First-principles data

MoBr3 on the (110) surface of molybdenum precovered with 5.3 iodine atoms per nm², 1.12 nm² cell by optB88-vdW//rev-vdW-DF2 (remark: the same calculation in rev-vdW-DF2 missed its lab check on clean surfaces; the layer rearranges into a higher form than its reference, and a lower one may exist) => adsorption energy E_ads (negative = bound) -3.80 eV
electron-impact dissociative attachment of IrI(CO)2 gas forming Ir(CO)2 and I⁻ by CCSD(T)//ωB97X-D3(BJ) (remark: not checked against measurements) => reaction threshold energy from thermochemistry at 0 K -0.12 eV
Pt [Fm-3m, no. 225], freestanding [110]-oriented nanowire, 0.46 nm in diameter,, 3 atoms per repeat, 300 K, current along the wire by r2SCAN on rescaled PBEsol geometries (remark: not checked against measurements; functionals differ widely on its moments; its moments gain little, and may vanish with more k-points; another spin state competes) => ballistic conductance 4.16 G₀, G_ballistic/A 1.96 ×10¹⁵ S/m², Sharvin conductance per unit area relative to the bulk value 0.962, bulk-normalized conductivity (CRTA, same τ as bulk) 1.06, percentage of ballistic conductance carried by majority-spin electrons 40 %
gas-phase reaction SiH3(SMe) → SiH2 + MeSH by ωB97M(2)//PBE0-D3(BJ) (remark: not checked against measurements; the saddle lies below the separated products) => one-step enthalpy of the transition state relative to the reactants at 298 K 257.1 kJ/mol
Br-substituted m-HfO2(-111), initially bare, with 1.5 O per nm² removed and 2 Br added for each, removal of one surface atom as HfBr4(g), 1.31 nm² cell by rev-vdW-DF2//r2SCAN+rVV10 (remark: not checked against measurements; an upper bound) => energy required for removal at the least strongly held site found, any ligands being taken from the surface 8.01 eV
individual Al atom on the (100) surface of Cu by RPBE (remark: the same calculation in r2SCAN+rVV10 missed its lab check on metal adatoms) => adatom adsorption energy, E_ads = E(slab+atom) − E(slab) − E(atom) -3.038 eV
c-In2O3, In-site Sr, on the 8a site with 6 O neighbours at a mean 2.18 Å by DD-RSH-CAM (remark: the host's gap may be too wide; this method missed its lab check) => triple donor level (3+/2+) above Ev 0.31 eV, triple donor level (3+/2+) below Ec 3.37 eV, acceptor level (0/-) above Ev 1.67 eV, acceptor level (0/-) below Ec 2.01 eV
the reaction TaI5(g) + 13/4 SiH2Cl2(g) → TaSi2(s) + 5/4 SiI4(g) + 13/2 HCl(g) by ωB97M(2) with measured sublimation enthalpies and rev-vdW-DF2's formation energy of the solid (remark: the same calculation in ωB97M-V missed its lab check) => reaction enthalpy at 298 K 3.39 eV
O vacancy with added H near the amorphous Al2O3/amorphous SiO2 interface, 0.6 Å into the amorphous Al2O3 from interface 1 by HISS (remark: one site in one model; shallow levels aren't counted; the passivant doesn't stay bonded at the defect; includes a wider rearrangement of the stack; its depth differs with its charge) => stable charge state at the VBM of amorphous Al2O3 3 e, defect charge state with the Fermi level at the conduction band edge of amorphous Al2O3 -1 e
amorphous Si3N4 surface with 4.3 NH2 nm⁻² and 4.3 NH nm⁻², reaction N-H* + Hf(MeCp)2Me2 → N-Hf(MeCp)2Me* + CH4 (Hf(MeCp)2Me2 = dimethylbis(methylcyclopentadienyl)hafnium) at a full inhibitor layer of acetic acid (bound by AcOH + NH2* → C2H3O2* + NH3; 4.3 per nm²), 1.16 nm² cell by ωB97M-V//r2SCAN+rVV10 (remark: not checked against measurements; a spectator ligand has slipped on or left its metal; its edge-sharing tetrahedra may be unusually reactive; one patch of a glass that a learned potential made; the slab has a lower form) => final-state energy with products adsorbed, relative to reactants at infinite separation 0.12 eV, reaction energy including product desorption, relative to the separated reactants 0.01 eV
rhombohedral FOY, Y-site Mo by DFT-r2SCAN => net atomic charge of Mo from Bader analysis, defect charge state -3 0.58 e
the gas-phase dissociative electron attachment e⁻ + WCp(NO) → WCp⁻ + NO by PBE0-D3(BJ)//ωB97X-D3(BJ) (remark: not checked against measurements; a ground state's spin is unsure) => reaction threshold energy from thermochemistry at 0 K 3.25 eV
gas-phase dissociation Ru(CO)4(thf)⁻ (in loosely held pieces) → Ru(CO)4⁻ + THF, thf: tetrahydrofuran by ωB97M-V//ωB97X-D3(BJ) (remark: not checked against measurements) => reaction energy for dissociation at 0 K 0.30 eV
dissociative (e,2e) reaction of gas-phase AgF2 leading to neutral AgF and the F⁺ ion by CCSD(T)//ωB97X-D3(BJ) (remark: not checked against measurements) => reaction threshold energy from thermochemistry at 0 K 19.24 eV
isolated slab with 8 metal-atom layers built from bulk ferroelectric Pca21 Hf0.5Zr0.5O2 in the (101) orientation, polar axis c, Hf and Zr in alternate planes, with 1 × (F⁻ added on the positive face and H⁺ added on the negative face) per 37 Å² cell by r2SCAN+rVV10 (remark: not checked against measurements) => mean cation–O bond length for 2-coordinate O on the negatively polarized surface 1.98 Å, average Bader charge of 2-fold cation-coordinated oxygen at the negatively polarized surface -1.24 e, mean cation–O bond length for 3-coordinate O on the negatively polarized surface 2.15 Å, average Bader charge of 3-fold cation-coordinated oxygen at the negatively polarized surface -1.32 e, avg. OH–cation bond length (CN 2, negative polar face) 2.23 Å, mean q_Bader of OH bound to 2 cations (P− surface) -0.71 e
clean InAs(110), reaction Ga (adatom) + In (top layer) → Ga (top layer) + In (adatom) (an adatom's exchange into the top layer), 1.57 nm² cell by transition-state theory on rev-vdW-DF2//r2SCAN+rVV10 (remark: not checked against measurements) => log10 of the rate constant in s⁻¹ at 400 °C 6.0, log10 of the rate constant in s⁻¹ at 550 °C 7.1, log10 of the rate constant in s⁻¹ at 700 °C 8.0
3C-SiC (F-43m) with N on 1.56% of the Si sites (7.6×10²⁰ cm⁻³), periodic array of neutral dopants, at the undoped r2SCAN lattice, site symmetry 3m, no spin-orbit coupling by LAK on r2SCAN geometries (remark: not checked against measurements; one dopant per cell can't show mixed charge states) => ratio of free-carrier concentration in the host bands to dopant concentration 0.00
Zr(NMe2)4 adsorbed on bare amorphous InGaZnO4, coverage 0.86 per nm², intact by r2SCAN+rVV10 (remark: not checked against measurements; partly dissociated, with a bond stretched by over 18%; one small patch, and a learned potential made the glass) => adsorption energy (negative if bound) -4.43 eV
an O vacancy with added H and F near the interface of amorphous SiO2 on amorphous InGaZnO4 (model 2), 1.7 Å into the amorphous SiO2 from interface 1 by DFT-r2SCAN (remark: one site in one model; not checked against measurements) => binding energy (positive if bound) relative to a free H atom and a free F atom (charge 0 before and after) 9.32 eV, binding energy (positive if bound) relative to a free H atom and a free F atom (Fermi level at the CBM of amorphous InGaZnO4) 9.32 eV
InGaZnO4 (R3m) with Hf on 6.25% of the Zn sites (7.7×10²⁰ cm⁻³), crystal with Ga and Zn in separate layers, periodic array of neutral dopants, at the undoped r2SCAN lattice, no spin-orbit coupling by LAK on r2SCAN geometries (remark: the same calculation in HSE06 missed its lab check) => Fermi energy EF above the valence-band maximum (VBM) 3.398 eV, energy upshift ΔE of the fundamental absorption edge 1.443 eV, optical (conductivity) effective mass of electrons 0.499 m0, bare free-carrier plasmon energy 2.06 eV
an isolated pair of neutral Mo and Au atoms, lowest electronic state found, relative to the separate atoms by scalar-relativistic r2SCAN (remark: not checked against measurements) => energy relative to the separated atoms at R = 0.8 Å 704.0 eV, energy relative to the separated atoms at R = 0.9 Å 422.0 eV, energy relative to the separated atoms at R = 1 Å 258.5 eV, energy relative to the separated atoms at R = 1.1 Å 161.3 eV, energy relative to the separated atoms at R = 1.2 Å 102.2 eV, energy relative to the separated atoms at R = 1.3 Å 65.41 eV
first transition state in the aqueous cleavage of the Zr-N bond of Zr(OH)3-NHZr(OH)3 (a cluster model of the oxidised surface of a nitride of Zr) by HF2⁻, 3 further explicit waters, etchant at 1 mol/L, a path on which the metal first binds the new group; at this point: Zr-F forms by B3LYP-D4/C-PCM => zirconium–nitrogen separation along the bond to the leaving group 2.280 Å, imag. freq. (abs. value) 106 1/cm, Zr-F distance (forming bond) 3.073 Å, ∠(forming bond, bond to LG) 87 deg
Si, Co_i migration, path: the lowest for long-range travel, charge 0 by DFT-r2SCAN (remark: a rival form or path lies close; a doubtful electronic state; it may have changed its form; this method missed its lab check) => lowest migration barrier over all orientations under -2% biaxial strain in the (001) plane 0.316 eV
CNC* → CN* + C* on Ni(111) by rev-vdW-DF2 (remark: this method missed its lab check) => activation energy (Ea) relative to the adsorbed reactant state 0.62 eV
alpha-Al2O3 [R-3c], As on O's site, charge +5, As relaxed off the site, like an interstitial beside a vacancy, no free-carrier scattering, 1e20 defects/cm³, 300 K, relaxation-time approximation by HSE06 (partly with r2SCAN force constants) + T-matrix and Boltzmann transport (remark: the same calculation in r2SCAN missed its lab check on dopants that give free carriers; the defect's scattering is probably a little low; rough, as an atom is too loosely held to be harmonic) => upper cutoff frequency for 50% of the cumulative phonon thermal conductivity 4.7 THz, phonon MFP Λ at κ_cum/κL = 50% 24 nm
initially bare CoSi2(111), ending in a Si-Co-Si trilayer, after adsorbing 24.6 F per nm², reaction F(g) → F(surface), 1.10 nm² cell by r2SCAN+rVV10 (remark: not checked against measurements; a rebuilt layer, which a real surface needn't reach) => coverage-averaged reaction energy, 0 → this coverage -4.95 eV
perovskite phase of BaSnO3, (111) film at 0% biaxial strain, space group R-3c by DFT-PBEsol (remark: not checked against measurements; its symmetry isn't settled) => frequency of the lowest optical mode at Γ in the 20-atom cell without LO-TO splitting 18 1/cm, highest zone-centre optical phonon frequency in the 20-atom cell without LO-TO splitting 736 1/cm
neutral Co atom interacting with a neutral Ru atom in vacuum, lowest electronic state found, relative to the separate atoms by scalar-relativistic CCSD(T) (remark: not checked against measurements) => energy relative to the separated atoms at R = 0.3 Å 7668.1 eV, energy relative to the separated atoms at R = 0.35 Å 5146.9 eV, energy relative to the separated atoms at R = 0.4 Å 3573.6 eV, energy relative to the separated atoms at R = 0.45 Å 2547.7 eV, energy relative to the separated atoms at R = 0.5 Å 1868.5 eV, energy relative to the separated atoms at R = 0.6 Å 1008.7 eV
wurtzite AlN (0001) slab model (space group P63mc, 6 cation layers, no substrate), 2×2 cell, with 3 × (Cl⁻ added on the positive face and H⁺ added on the negative face) per 33 Å² cell by HSE06 on r2SCAN+rVV10 geometries (remark: not checked against measurements; sensitive to the arrangement of H; the k-mesh can miss a band edge) => E_vac − E_CBM(bulk) at the positive polar face 3.65 eV, EA (bulk band edge, negative polar face) -0.90 eV
N_i in W(001)/o-Hf0.5Zr0.5O2/W(001), 1.5 Å from the electrode's outer plane at interface 1, 7.5×10¹³ per cm² by DFT-PBEsol (remark: one site in one model) => electrons donated by the defect to the electrode (Bader) -1.12, Q_Bader(N) -1.55 e
F-loss channel giving CH3CCH2⁻ in DEA to gaseous CH3CF=CH2, parent molecule: 2-fluoropropene by ωB97M-V//ωB97X-D3(BJ) (remark: not checked against measurements) => reaction threshold energy from thermochemistry at 0 K 4.73 eV
a-Al2O3/a-InGaZnO4 stack, O atom (bonded to 1 H at 0.99 Å, 2 Zn at 2.03 to 2.06 Å and 1 In at 2.23 Å; bonded to the added H; 3.0 Å into the amorphous InGaZnO4 from the interface) at interstitial H (charge +1; 2.2 Å into the amorphous InGaZnO4 from the interface) in a stack by PBEsol ΔSCF on HSE06 geometries (remark: atoms' shifts narrowly missed their lab check; one small model of the interface; includes a wider rearrangement of the stack) => O 1s core-level shift relative to the same atom in the defect-free structure 1.31 eV, O 1s chemical shift due to initial-state effects, relative to the same atom in the defect-free system 0.68 eV, final-state contribution to the O 1s core-level shift relative to the same atom without the defect 0.63 eV